InGaZnO4 [P2/m], Li-on-Zn substitution adjacent to the O vacancy, Ga and Zn ordered in rows, charge +1, on the O site with 1 Zn at 1.98 Å and 3 In at 2.15 to 2.17 Å, atom: O with 1 Ga at 1.89 Å, 1 Li at 1.91 Å, 1 Zn at 1.99 Å and 1 In at 2.37 Å, 1.9 Å from the defect | PBEsol ΔSCF on r2SCAN geometries (remark: such values missed their lab check) | oxygen 1s core-electron binding energy minus its value at the same site in the defect-free lattice -0.25 eV | O 1s XPS chemical shift vs. the mean of all oxygen sites in the defect-free crystal -0.15 eV